First-principles data

r2SCAN meta-GGA predicts that Pd2Cu2Au (space group P4/nmm) has a ΔE$_f$ of -0.10 eV/atom. HSE06 hybrid DFT gives AgScTe2 (space group I-42d) a ΔE$_f$ of -0.83 eV/atom. r2SCAN meta-GGA gives Mg2VO3 (space group P-3m1) a ΔE$_f$ of -2.71 eV/atom. r2SCAN meta-GGA predicts that Cu$_3$Pt$_2$Ba (space group P6/mmm, no. 191) has a ΔE$_f$ of -0.31 eV/atom. DFT (PBE) predicts that Zr2SiO6 (space group C2/c) has a ΔE$_f$ of -3.18 eV/atom. DFT (PBE) predicts that ZrFeSb (space group Pnma) has a ΔE$_f$ of -0.44 eV/atom. vdW-DF-cx gives TiAs$_2$S$_5$ (space group C2/m, no. 12) (without spin polarization) a ΔE$_f$ of -0.58 eV/atom. r2SCAN meta-GGA gives Ir$_3$Si (space group P4/mbm, no. 127) a ΔE$_f$ of -0.39 eV/atom. Measurements on Ir3Si (I4/mcm) find a formation enthalpy of -36.7 kcal/mol (298 K). DFT (PBE) predicts that Tl3PO4 (space group P63) has a ΔE$_f$ of -1.53 eV/atom. DFT (PBE) predicts that VNiCs$_2$Cl$_6$ (space group I4/mmm, no. 139) has a ΔE$_f$ of -1.34 eV/atom. DFT (PBE) predicts that Ta3C2N (space group P63/mmc) has a ΔE$_f$ of -0.77 eV/atom. DFT (PBE) gives VO2 (space group Pca21) a ΔE$_f$ of -2.19 eV/atom. As measured, V2O4 (alpha, P21/c) has a formation enthalpy of -1427.2 kJ/mol (298 K). r2SCAN meta-GGA gives Ta$_2$Hf$_2$La$_2$N$_5$ (space group P$\bar{3}$m1, no. 164) a ΔE$_f$ of -1.47 eV/atom. r2SCAN+D4 gives NbI2Br3 (space group C2/m) a ΔE$_f$ of -0.83 eV/atom. r2SCAN meta-GGA gives ThBi$_3$O$_4$F$_5$ (space group P4, no. 75) a ΔE$_f$ of -2.63 eV/atom. r2SCAN meta-GGA predicts that Zr7Ni2Te2 (space group Imm2) has a ΔE$_f$ of -0.56 eV/atom. r2SCAN meta-GGA gives U$_2$Ca$_4$O$_9$ (space group P3c1, no. 158) a ΔE$_f$ of -3.47 eV/atom. r2SCAN meta-GGA gives Na$_2$KP (space group Fm$\bar{3}$m, no. 225) a ΔE$_f$ of -0.42 eV/atom. r2SCANh gives chalcopyrite BeGeAs$_2$ a ΔE$_f$ of -0.26 eV/atom. r2SCAN+rVV10 predicts that SnMgNa$_2$Se$_4$ (space group C2/c, no. 15) has a ΔE$_f$ of -1.09 eV/atom. r2SCAN meta-GGA gives InIr$_2$Th$_2$ (space group P4/mbm, no. 127) a ΔE$_f$ of -0.93 eV/atom. r2SCAN meta-GGA gives Zr$_6$N$_7$ (space group R3, no. 146) a ΔE$_f$ of -1.64 eV/atom. r2SCAN meta-GGA predicts that SnHgNiBa$_6$ (space group Immm, no. 71) (without spin polarization) has a ΔE$_f$ of -0.27 eV/atom. DFT (PBE) predicts that Ba3MnTe4Br (space group I4/mcm) has a ΔE$_f$ of -1.35 eV/atom.